Calculated properties

Task: estimate the r2SCAN+rVV10 shifted to the HSE06 gap result for C13H16O2 [P21].
Answer: onset of direct absorption at 1 per μm 4.50 eV, calculated onset above band gap 0.14 eV, onset of direct absorption at 10 per μm 5.01 eV, direct absorption at 589 nm 0.00 per μm and efficiency of an ideal solar cell 0.5 μm thick by direct absorption 0.0 %

Q: What does r2SCAN+rVV10 give for C6H6BrN5 [P21]?
A: The field gradient Vzz (Br) is -7.40 ×10²¹ V/m², the field gradient's asymmetry (Br) is 0.23, the quadrupole coupling size (Br) is 55.2 MHz and the highest NQR line (Br) is 27.8 MHz.

Task: estimate the hybrid DFT (HSE06) result for Sr4GaMoO8 [Cmmm].
Answer: sizes of the largest moments within atomic spheres (Mo) 0.50 μB

Task: estimate the DFT (r2SCAN) result for PrSi2 [I41/amd].
Answer: reflectance (450 nm) 55 %, reflectance (550 nm) 58 %, reflectance (633 nm) 61 % and reflectance (650 nm) 61 %

Q: What does DFT (r2SCAN) give for Pd5AlSn [P4/mmm]?
A: The interband ε2 (3 eV) is 9.4 and the interband ε2 (5 eV) is 5.1.

Q: What does DFT (r2SCAN) give for Pb7TeO13 [R3m]?
A: The formation energy is -1.17 eV/atom.

Q: What does r2SCAN+U+rVV10 give for Tl2CuCrBr6 [Fm-3m]?
A: The mean Bader basin volume (Tl) is 30.8 Å³, the mean Bader basin volume (Cu) is 11.9 Å³, the mean Bader basin volume (Cr) is 10.4 Å³ and the mean Bader basin volume (Br) is 30.6 Å³.

Q: What does DFT (r2SCAN) give for CoNiIrGa [F-43m]?
A: The interband ε2 (0.5 eV) is 25, the interband ε2 (0.75 eV) is 24, the interband ε2 (1 eV) is 34, the interband ε2 (1.25 eV) is 34, the interband ε2 (1.5 eV) is 29 and the interband ε2 (2 eV) is 18.

Q: What does DFT (r2SCAN) give for La2Ni2ZnGa3 [Cmmm]?
A: The electrons per atom (filled shells, Zn 3d) is 9.9, the band centre from the Fermi level (filled shells, Zn 3d) is -7.38 eV, the electrons per atom (filled shells, Ga 4s) is 1.2, the band centre from the Fermi level (filled shells, Ga 4s) is -6.39 eV, the electrons per atom (filled shells, Ga 4p) is 2.3 and the band centre from the Fermi level (filled shells, Ga 4p) is -2.29 eV.

Task: estimate the DFT (r2SCAN) result for Y6ZnIn5 [Cmmm].
Answer: electrons per atom (filled shells, In 5p) 2.3 and band centre from the Fermi level (filled shells, In 5p) -2.19 eV

Task: estimate the DFT (r2SCAN) result for YRhPt4 [Cmmm] (remark: metallic, and in good metals electrons carry most of the heat).
Answer: bulk over shear modulus 2.41, longitudinal sound speed 4.59 km/s, transverse sound speed 2.37 km/s, mean sound speed 2.66 km/s, Debye temperature 303 K and minimum lattice thermal conductivity 0.76 W/(m K)

Task: estimate the r2SCAN+rVV10 result for C14H10CdO6 [P2/c].
Answer: electron mass within layers 2.5 m_e, electron density of states mass 3.9 m_e, effective density of conduction states at 300 K 2e+20 per cm³, distance to the next conduction band 0.12 eV, hole mass 12 m_e and hole mass within layers 8.7 m_e